{"formula": "CdHgSe3Zn", "sg": "P3m1", "xc": "Stillinger-Weber (force field)", "modulus of rigidity (Hill average) [GPa]": 25.53, "isotropic Young's modulus in the Voigt–Reuss–Hill (VRH) scheme [GPa]": 66.70, "elastic tensor component C11 [GPa]": 100.7, "elastic tensor component C12 [GPa]": 42.25, "elastic tensor component C13 [GPa]": 35.82, "elastic tensor component C33 [GPa]": 89.09}
{"formula": "Mg4STe3", "sg": "P3m1", "xc": "PBEsol", "modulus of rigidity (Hill average) [GPa]": 11.85, "isotropic Young's modulus in the Voigt–Reuss–Hill (VRH) scheme [GPa]": 32.29, "elastic tensor component C11 [GPa]": 56.26, "elastic tensor component C12 [GPa]": 32.11, "elastic tensor component C13 [GPa]": 29.06}
{"formula": "Cd3Mg3S4Se2", "sg": "P3m1", "case": "at the lattice parameters of Mg3Zn3S4Se2", "xc": "r²SCAN", "modulus of rigidity (Hill average) [GPa]": 8.79, "isotropic Young's modulus in the Voigt–Reuss–Hill (VRH) scheme [GPa]": 25.59, "elastic tensor component C11 [GPa]": 105.8, "elastic tensor component C12 [GPa]": 92.50, "elastic tensor component C13 [GPa]": 82.97}
{"formula": "ScAgZn6", "sg": "Cmmm", "case": "Cmmm order", "xc": "PET-OMat-S (machine-learned potential)", "modulus of rigidity (Hill average) [GPa]": 21.50, "isotropic Young's modulus in the Voigt–Reuss–Hill (VRH) scheme [GPa]": 58.61, "highest zone-center phonon frequency of the computed cell [cm⁻¹]": 245.7, "relative energy vs. P4/mmm ordering [meV atom⁻¹]": 41.30, "Poisson's ratio (Voigt–Reuss–Hill average)": 0.363, "polycrystalline longitudinal sound velocity [km s⁻¹]": 3.812}
{"formula": "AlHgN3O6", "sg": "R3", "xc": "MACE-MPA-0 (machine-learned potential)", "modulus of rigidity (Hill average) [GPa]": 3.53, "isotropic Young's modulus in the Voigt–Reuss–Hill (VRH) scheme [GPa]": 9.17, "elastic tensor component C11 [GPa]": 10.30, "elastic tensor component C12 [GPa]": 5.36, "elastic tensor component C13 [GPa]": 4.74, "elastic tensor component C33 [GPa]": 19.47}
{"formula": "Al2Ga2NP3", "sg": "P3m1", "xc": "GFN1-xTB (tight binding)", "modulus of rigidity (Hill average) [GPa]": 34.73, "isotropic Young's modulus in the Voigt–Reuss–Hill (VRH) scheme [GPa]": 89.96, "elastic tensor component C11 [GPa]": 125.7, "elastic tensor component C12 [GPa]": 56.33, "elastic tensor component C13 [GPa]": 38.66, "elastic tensor component C33 [GPa]": 140.3}
{"formula": "Sc2Y2GaN5", "sg": "R-3m", "xc": "PBEsol", "modulus of rigidity (Hill average) [GPa]": 99.31, "isotropic Young's modulus in the Voigt–Reuss–Hill (VRH) scheme [GPa]": 254.0, "elastic tensor component C11 [GPa]": 341.7, "elastic tensor component C12 [GPa]": 133.2, "elastic tensor component C13 [GPa]": 97.90}
{"formula": "NiSi2Sr", "sg": "Cmcm", "xc": "SevenNet-l3i5 (machine-learned potential)", "modulus of rigidity (Hill average) [GPa]": 34.09, "isotropic Young's modulus in the Voigt–Reuss–Hill (VRH) scheme [GPa]": 89.55, "Poisson's ratio (Voigt–Reuss–Hill average)": 0.313, "polycrystalline longitudinal sound velocity [km s⁻¹]": 5.254, "polycrystalline shear wave velocity [km s⁻¹]": 2.739, "Debye temperature from elastic constants [K]": 345.0}
{"formula": "Pd2SbY", "sg": "P63/mmc", "xc": "PET-OMat-S (machine-learned potential)", "modulus of rigidity (Hill average) [GPa]": 34.87, "isotropic Young's modulus in the Voigt–Reuss–Hill (VRH) scheme [GPa]": 93.72, "elastic tensor component C11 [GPa]": 157.5, "elastic tensor component C12 [GPa]": 89.66, "elastic tensor component C13 [GPa]": 72.89, "elastic tensor component C33 [GPa]": 125.4}
{"formula": "Al4CoLu", "sg": "Cmcm", "xc": "PET-OMat-S (machine-learned potential)", "modulus of rigidity (Hill average) [GPa]": 53.09, "isotropic Young's modulus in the Voigt–Reuss–Hill (VRH) scheme [GPa]": 134.4, "Poisson's ratio (Voigt–Reuss–Hill average)": 0.266, "polycrystalline longitudinal sound velocity [km s⁻¹]": 5.438, "polycrystalline shear wave velocity [km s⁻¹]": 3.072, "Debye temperature from elastic constants [K]": 397.1}
{"formula": "BaCd2Cs2Te4", "sg": "C2/m", "xc": "SevenNet-0 (machine-learned potential)", "modulus of rigidity (Hill average) [GPa]": 5.41, "isotropic Young's modulus in the Voigt–Reuss–Hill (VRH) scheme [GPa]": 14.40, "Poisson's ratio (Voigt–Reuss–Hill average)": 0.331, "polycrystalline longitudinal sound velocity [km s⁻¹]": 2.118, "polycrystalline shear wave velocity [km s⁻¹]": 1.066, "Debye temperature from elastic constants [K]": 100.7}
{"formula": "SbV2", "sg": "I4/mmm", "xc": "PET-OMat-S (machine-learned potential)", "modulus of rigidity (Hill average) [GPa]": 59.70, "isotropic Young's modulus in the Voigt–Reuss–Hill (VRH) scheme [GPa]": 157.7, "elastic tensor component C11 [GPa]": 219.5, "elastic tensor component C12 [GPa]": 101.2, "elastic tensor component C13 [GPa]": 107.9, "elastic tensor component C33 [GPa]": 248.7}
{"formula": "AsB2In4N4P", "sg": "Cm", "xc": "PBEsol", "modulus of rigidity (Hill average) [GPa]": 60.24, "isotropic Young's modulus in the Voigt–Reuss–Hill (VRH) scheme [GPa]": 156.8, "Poisson's ratio (Voigt–Reuss–Hill average)": 0.301, "polycrystalline longitudinal sound velocity [km s⁻¹]": 5.852, "polycrystalline shear wave velocity [km s⁻¹]": 3.122, "Debye temperature from elastic constants [K]": 426.9}
{"formula": "tetragonal O3SnTi", "xc": "SevenNet-l3i5+D3(BJ) (machine-learned potential)", "modulus of rigidity (Hill average) [GPa]": 37.04, "isotropic Young's modulus in the Voigt–Reuss–Hill (VRH) scheme [GPa]": 94.08, "elastic tensor component C11 [GPa]": 154.0, "elastic tensor component C12 [GPa]": 70.72, "elastic tensor component C13 [GPa]": 43.26, "elastic tensor component C33 [GPa]": 65.23}
{"formula": "AuFe2Zr3", "sg": "P4/mmm", "xc": "EAM (force field)", "modulus of rigidity (Hill average) [GPa]": 40.09, "isotropic Young's modulus in the Voigt–Reuss–Hill (VRH) scheme [GPa]": 109.5, "elastic tensor component C11 [GPa]": 183.5, "elastic tensor component C12 [GPa]": 108.5, "elastic tensor component C13 [GPa]": 124.4, "elastic tensor component C33 [GPa]": 145.6}
{"formula": "O9PbSi4", "sg": "C2", "xc": "MACE-MPA-0 (machine-learned potential)", "modulus of rigidity (Hill average) [GPa]": 72.69, "isotropic Young's modulus in the Voigt–Reuss–Hill (VRH) scheme [GPa]": 185.3, "Poisson's ratio (Voigt–Reuss–Hill average)": 0.275, "polycrystalline longitudinal sound velocity [km s⁻¹]": 6.988, "polycrystalline shear wave velocity [km s⁻¹]": 3.894, "Debye temperature from elastic constants [K]": 572.4}
{"formula": "GeSn3W2", "sg": "Cm", "xc": "PET-OMAD-S (machine-learned potential)", "modulus of rigidity (Hill average) [GPa]": 98.63, "isotropic Young's modulus in the Voigt–Reuss–Hill (VRH) scheme [GPa]": 242.2, "Poisson's ratio (Voigt–Reuss–Hill average)": 0.228, "polycrystalline longitudinal sound velocity [km s⁻¹]": 4.798, "polycrystalline shear wave velocity [km s⁻¹]": 2.848, "Debye temperature from elastic constants [K]": 357.4}
{"formula": "PbBi2O6", "sg": "P-31m", "case": "on the lattice of CaBi2O6", "xc": "r²SCAN", "modulus of rigidity (Hill average) [GPa]": 40.23, "isotropic Young's modulus in the Voigt–Reuss–Hill (VRH) scheme [GPa]": 108.7, "elastic tensor component C11 [GPa]": 232.0, "elastic tensor component C12 [GPa]": 143.8, "elastic tensor component C13 [GPa]": 91.77}
{"formula": "C10H12As2", "sg": "P-1", "xc": "PET-OMat-S+D3(BJ) (machine-learned potential)", "modulus of rigidity (Hill average) [GPa]": 5.99, "isotropic Young's modulus in the Voigt–Reuss–Hill (VRH) scheme [GPa]": 15.01, "Poisson's ratio (Voigt–Reuss–Hill average)": 0.253}
{"formula": "Al2AgCu4", "sg": "R3m", "xc": "EAM (force field)", "modulus of rigidity (Hill average) [GPa]": 26.51, "isotropic Young's modulus in the Voigt–Reuss–Hill (VRH) scheme [GPa]": 73.33, "elastic tensor component C11 [GPa]": 153.2, "elastic tensor component C12 [GPa]": 84.98, "elastic tensor component C13 [GPa]": 77.65, "elastic tensor component C33 [GPa]": 156.0}
{"formula": "Be2CdMgSe4", "sg": "P3m1", "xc": "SevenNet-l3i5+D3(BJ) (machine-learned potential)", "modulus of rigidity (Hill average) [GPa]": 11.91, "isotropic Young's modulus in the Voigt–Reuss–Hill (VRH) scheme [GPa]": 33.46, "elastic tensor component C11 [GPa]": 79.03, "elastic tensor component C12 [GPa]": 40.38, "elastic tensor component C13 [GPa]": 40.91, "elastic tensor component C33 [GPa]": 135.1}
{"formula": "O8SiSn6", "sg": "F-43m", "xc": "SevenNet-0 (machine-learned potential)", "modulus of rigidity (Hill average) [GPa]": 12.89, "isotropic Young's modulus in the Voigt–Reuss–Hill (VRH) scheme [GPa]": 33.05, "elastic tensor component C11 [GPa]": 37.86, "elastic tensor component C12 [GPa]": 18.95, "elastic tensor component C44 [GPa]": 15.86, "Poisson's ratio (Voigt–Reuss–Hill average)": 0.282}
{"formula": "Pd9InSn2", "sg": "P4/mmm", "xc": "PET-OMat-S (machine-learned potential)", "modulus of rigidity (Hill average) [GPa]": 49.23, "isotropic Young's modulus in the Voigt–Reuss–Hill (VRH) scheme [GPa]": 132.5, "elastic tensor component C11 [GPa]": 184.1, "elastic tensor component C12 [GPa]": 122.5, "elastic tensor component C13 [GPa]": 122.5, "elastic tensor component C33 [GPa]": 182.6}
{"formula": "Cd3Fe4Ge", "sg": "P4/mmm", "case": "at the lattice parameters of Fe4Al3Ge", "xc": "PET-OMat-S (machine-learned potential)", "modulus of rigidity (Hill average) [GPa]": 79.83, "isotropic Young's modulus in the Voigt–Reuss–Hill (VRH) scheme [GPa]": 219.7, "elastic tensor component C11 [GPa]": 317.7, "elastic tensor component C12 [GPa]": 264.7, "elastic tensor component C13 [GPa]": 307.9, "elastic tensor component C33 [GPa]": 366.1}
{"formula": "CuSe2Y", "sg": "C2/m", "xc": "PET-OMAD-S (machine-learned potential)", "modulus of rigidity (Hill average) [GPa]": 25.75, "isotropic Young's modulus in the Voigt–Reuss–Hill (VRH) scheme [GPa]": 66.74, "Poisson's ratio (Voigt–Reuss–Hill average)": 0.296, "polycrystalline longitudinal sound velocity [km s⁻¹]": 3.917, "polycrystalline shear wave velocity [km s⁻¹]": 2.109, "Debye temperature from elastic constants [K]": 249.2}
{"formula": "Lu3CAs", "sg": "Cmcm", "xc": "PET-OMat-S (machine-learned potential)", "modulus of rigidity (Hill average) [GPa]": 56.89, "isotropic Young's modulus in the Voigt–Reuss–Hill (VRH) scheme [GPa]": 140.6, "Poisson's ratio (Voigt–Reuss–Hill average)": 0.236, "polycrystalline longitudinal sound velocity [km s⁻¹]": 4.039, "polycrystalline shear wave velocity [km s⁻¹]": 2.376, "Debye temperature from elastic constants [K]": 288.0}
{"formula": "Cs2HfF4Cl2", "sg": "C2/m", "xc": "LDA", "remark": "doubtful: it relaxed to a cell whose proportions differ from the given one's by over 8%", "modulus of rigidity (Hill average) [GPa]": 6.65, "isotropic Young's modulus in the Voigt–Reuss–Hill (VRH) scheme [GPa]": 18.05, "Poisson's ratio (Voigt–Reuss–Hill average)": 0.356, "polycrystalline longitudinal sound velocity [km s⁻¹]": 2.436, "polycrystalline shear wave velocity [km s⁻¹]": 1.151, "Debye temperature from elastic constants [K]": 138.2}
{"formula": "PbGeSeO6", "sg": "P312", "case": "on the lattice of PbGeTeO6", "xc": "MACE-MPA-0 (machine-learned potential)", "modulus of rigidity (Hill average) [GPa]": 41.51, "isotropic Young's modulus in the Voigt–Reuss–Hill (VRH) scheme [GPa]": 104.5, "elastic tensor component C11 [GPa]": 177.0, "elastic tensor component C12 [GPa]": 70.10, "elastic tensor component C13 [GPa]": 26.36, "elastic tensor component C33 [GPa]": 96.27}
{"formula": "InGaAl2O6", "sg": "Cm", "xc": "PBEsol", "modulus of rigidity (Hill average) [GPa]": 33.86, "isotropic Young's modulus in the Voigt–Reuss–Hill (VRH) scheme [GPa]": 91.89, "Poisson's ratio (Voigt–Reuss–Hill average)": 0.357, "polycrystalline longitudinal sound velocity [km s⁻¹]": 5.347, "polycrystalline shear wave velocity [km s⁻¹]": 2.521}
{"formula": "Al2N5Sc2Y", "sg": "R3m", "xc": "PET-OMAD-S (machine-learned potential)", "modulus of rigidity (Hill average) [GPa]": 136.4, "isotropic Young's modulus in the Voigt–Reuss–Hill (VRH) scheme [GPa]": 334.2, "elastic tensor component C11 [GPa]": 405.8, "elastic tensor component C12 [GPa]": 117.7, "elastic tensor component C13 [GPa]": 78.71, "elastic tensor component C33 [GPa]": 460.0}
{"formula": "Hg6S2Se3Te", "sg": "Pm", "xc": "PET-MAD-S 1.6 (machine-learned potential)", "modulus of rigidity (Hill average) [GPa]": 12.52, "isotropic Young's modulus in the Voigt–Reuss–Hill (VRH) scheme [GPa]": 34.50, "Poisson's ratio (Voigt–Reuss–Hill average)": 0.378, "polycrystalline longitudinal sound velocity [km s⁻¹]": 2.879, "polycrystalline shear wave velocity [km s⁻¹]": 1.277, "Debye temperature from elastic constants [K]": 139.0}
{"formula": "Co7Ni5", "sg": "Pmm2", "xc": "EAM (force field)", "modulus of rigidity (Hill average) [GPa]": 71.00, "isotropic Young's modulus in the Voigt–Reuss–Hill (VRH) scheme [GPa]": 188.1, "Poisson's ratio (Voigt–Reuss–Hill average)": 0.324, "polycrystalline longitudinal sound velocity [km s⁻¹]": 5.557, "polycrystalline shear wave velocity [km s⁻¹]": 2.834, "Debye temperature from elastic constants [K]": 424.4}